We ran r²SCAN on RuSi (Pm-3m) (in compression along [110], other stresses relaxed) and found that its Young's modulus (at small strain) is 241 GPa.
We ran r²SCAN on W5Si3 (I4/mcm) (W5Si3-type structure, in tension along [100], other stresses relaxed) and found that its Young's modulus (at small strain) is 397 GPa.
We ran r2SCAN+rVV10 on SnS2 (P-3m1, #164) (1T phase, [0001] uniaxial tensile loading, remaining stresses relaxed to zero) and found that its Young's modulus (at small strain) is 25.8 GPa.
We ran r²SCAN on BaF2 (Fm-3m, #225) (fluorite lattice, pulled along [110], free to deform laterally and in shear) and found that its Young's modulus (at small strain) is 68 GPa.
When RhAl (Pm-3m, #221) (under [110] uniaxial tensile stress) is calculated with r²SCAN, the Young's modulus (at small strain) is 305 GPa.